Simulation summary

Fe₃La₄NiO₁₂ (P1̄) was studied in r²SCAN+U, where its stiffness matrix element C45 equals -1.7 GPa, its stiffness matrix element C46 equals 0.2 GPa and its stiffness matrix element C56 equals 0.7 GPa.
YMnGe (Pnma) was studied in DFT (r2SCAN), where its real part of the dielectric constant at a wavelength of 633 nm equals 5.7 and its imaginary part of the relative permittivity at 633 nm equals 18.
Tl2AgCo3F12 (R-3m) was studied in r²SCAN+U, where its effective mass of conduction electrons within the a–b plane equals 11 mₑ and its effective mass of electrons along the crystallographic c axis equals 12 mₑ.
Within DFT (r2SCAN), Cu₃Rh (C2/m) is found to have a number of electrons in occupied 4d states per Rh atom of 8.5, a mean energy of the filled rhodium 4d states measured from the Fermi level of -2.56 eV, a number of electrons in occupied 3d states per Cu atom of 9.8 and a mean energy of the filled copper 3d states measured from the Fermi level of -2.86 eV.
Within DFT (r2SCAN), MgSn (Amm2) is found to have a minimum Mg–Sn interatomic distance of 3.04 Å.
Within DFT (r2SCAN), AlPdY₄ (F4̄3m) is found to have a L* (CIELAB colour) of 79, a CIELAB a* of 0.00, a CIE 1976 b* coordinate of -1 and a metric chroma C*ab of 1.
InMg₈Sn₄ (Pm3̄m) was studied in DFT (r2SCAN), where its principal component of the electric field gradient at the magnesium site equals -0.69 ×10²¹ V/m², its Mg-site field-gradient asymmetry parameter equals 0.00, its unsigned quadrupole coupling constant (QCC) of Mg equals 3.33 MHz, its highest-frequency Mg NQR line equals 0.999 MHz and its principal component of the electric field gradient at the indium site equals 0.00 ×10²¹ V/m².
CuCr2O4 (I41/amd) was studied in r²SCAN+U, where its average Bader charge of Cu equals 1.16 e, its average Bader charge of Cr equals 1.86 e and its average Bader charge of O equals -1.22 e.
Within DFT (r2SCAN), Ti5Rh3 (Im-3m) is found to have a net spin moment of 0.00 μ_B/atom.
Li₈O₆Zr (R3̄) was studied in DFT (r2SCAN), where its minimum Li–O interatomic distance equals 1.88 Å and its minimum Zr–O interatomic distance equals 2.12 Å.
Within r²SCAN+U, Ni₃O₆Te (P2₁/c) is found to have a minimum Te–O interatomic distance of 1.92 Å and a minimum Ni–O interatomic distance of 1.94 Å.
Within DFT (r2SCAN), Cd₃Th (P6₃/mmc) is found to have a D(EF) with spin-orbit interaction of 0.45 per eV per atom.
Within DFT (r2SCAN), Al₂Pt₃Ti (P3̄m1) is found to have a real part of the dielectric constant at a wavelength of 633 nm of -4.5 and an imaginary part of the relative permittivity at 633 nm of 17.
Within r²SCAN+rVV10, AcBrClH (R3m) is found to have an unsigned quadrupole coupling constant (QCC) of Cl of 1.32 MHz and a highest-frequency Cl NQR line of 0.660 MHz.
C₁₆H₁₂Cd₃N₂O₁₆ (P1̄) was studied in r²SCAN+rVV10, where its calculated Eg^dir equals 3.06 eV.
Ag₄F₃ (Amm2) was studied in DFT (r2SCAN), where its Bader volume averaged over Ag sites equals 16.6 Å3 and its Bader volume averaged over F sites equals 11.8 Å3.